Computed values

| crystal | system | method | remark | result |
|---|---|---|---|---|
| Si dangling bond (backed by one Ge, one O and one Si) with Sb in place of the Si near the interface of HfO2/SiO2 on Si0.5Ge0.5(001) strained to Si | distance into Si0.5Ge0.5 from interface 1: 0.6 Å (upper (001) face of Si0.5Ge0.5, SiO2 overlayer) | HSE06 | one site in one model; not checked against measurements | passivation reaction energy (negative if exothermic) exchanging atoms with rhombohedral Sb and Si (Fermi level at mid-gap of Si0.5Ge0.5) 0.18 eV |
| Si dangling-bond site backed by three N and substituted with Sb, near the interface of Si3N4 on the polar orientations of GaN | GaN(000-1)/a-Si3N4, N face, interface 2, distance 1.0 Å into a-Si3N4 | r²SCAN | one site in one model; not checked against measurements | passivation reaction energy (negative if exothermic) exchanging atoms with rhombohedral Sb and Si (Fermi level at mid-gap of GaN) 2.13 eV |
| a Si dangling bond (backed by two C and one N) with Sb in place of the Si near the interface of nitrided SiO2 on 4H-SiC(11-20) | 0.7 Å into the 4H-SiC from interface 1 | r²SCAN | one site in one model; not checked against measurements | passivation reaction energy (negative if exothermic) exchanging atoms with rhombohedral Sb and Si (Fermi level at mid-gap of 4H-SiC) 0.44 eV |